{"formula": "MoSi2", "sg": "P4/mmm", "xc": "DFT (LDA)", "density of states within about 0.2 eV of the Fermi level [states/eV per atom]": 0.628, "mean Fermi velocity [10⁵ m/s]": 3.393}
{"formula": "Ca2PtNiN", "sg": "P4/mmm", "xc": "MS-PBEl", "density of states within about 0.4 eV of the Fermi level [states/eV per atom]": 0.378}
{"formula": "Mg2LaTaO6", "sg": "R-3", "xc": "DFT-PBEsol", "shear modulus (Hill average) [GPa]": 78.64, "Young's modulus (Hill average) [GPa]": 201.9, "elastic constant C11 [GPa]": 272.4, "elastic constant C12 [GPa]": 112.5, "elastic constant C13 [GPa]": 92.19}
{"formula": "Ir2PtNi", "sg": "I-4m2", "case": "(001) biaxial strain, ε = +0.75%", "xc": "DFT-HSE06", "lowest optical phonon at the zone centre (negative if imaginary) [cm⁻¹]": 141.9}
{"formula": "CuBSSe", "sg": "Cc", "xc": "PBE0", "lowest optical phonon at the zone centre (negative if imaginary) [cm⁻¹]": 85.44}
{"formula": "BaHfS3", "sg": "R-3c", "xc": "DFT-PBEsol", "remark": "doubtful", "static permittivity": 66.1}
{"formula": "MnHfBr6", "sg": "R-3", "xc": "DFT-HSE06", "volume [Å³ per atom]": 29.7}
{"formula": "Fr2Ga2Sb2O", "sg": "C2/m", "xc": "DFT-HSE06", "volume [Å³ per atom]": 32.2}
{"formula": "SrPbSO6", "sg": "P312", "xc": "r²SCAN+rVV10", "volume [Å³ per atom]": 13.3}
{"formula": "Cs3H2F", "sg": "Immm", "case": "(001) biaxial strain, ε = +1.5%", "xc": "r²SCAN+D3(BJ)", "energy relative to the unstrained cell [meV/atom]": 1.090, "mean in-plane stress, positive in tension [GPa]": 0.389}
{"formula": "GaAl3As4", "sg": "P2/m", "xc": "DFT-r2SCAN", "lattice constant a [Å]": 5.984, "lattice constant b [Å]": 3.758, "lattice constant c [Å]": 6.536, "density [g/cm³]": 5.088, "mean distance to the nearest neighbour [Å]": 2.627, "β of the conventional cell [°]": 90.08}
{"formula": "LaPtSbO6", "sg": "P312", "xc": "HISS", "volume [Å³ per atom]": 13.7}
{"formula": "Ti4AgInN2", "sg": "P-6m2", "xc": "PET-OMat-S (machine-learned potential)", "shear modulus (Hill average) [GPa]": 72.52, "Young's modulus (Hill average) [GPa]": 183.7, "elastic constant C11 [GPa]": 243.4, "elastic constant C12 [GPa]": 70.73, "elastic constant C13 [GPa]": 81.25, "elastic constant C33 [GPa]": 227.1}
{"formula": "NaLiNb2S4", "sg": "P-3m1", "xc": "DFT-PBEsol", "volume [Å³ per atom]": 16.4}
{"formula": "IrPt2Fe", "sg": "Pmmm", "xc": "DFT-PBEsol", "remark": "not the ground state", "lowest optical phonon at the zone centre (negative if imaginary) [cm⁻¹]": 94.19}
{"formula": "SnPbGe3Si3", "sg": "Pm", "case": "(001) biaxial strain, ε = +1.6%", "xc": "DFT-r2SCAN", "volume [Å³ per atom]": 25.7}